When an O atom (bonded to 2 Ga and 1 Zn at 1.79 to 2.01 Å) in amorphous InGaZnO4 cooled from the melt at 270 K/ps (quenched, defect-free, sample ID 2) is calculated with LAK on r2SCAN geometries (remark: such values missed their lab check; a learned potential made the glass; the sign means little, as η is near 1), the quadrupole coupling C_Q of ¹⁷O is 4.70 MHz.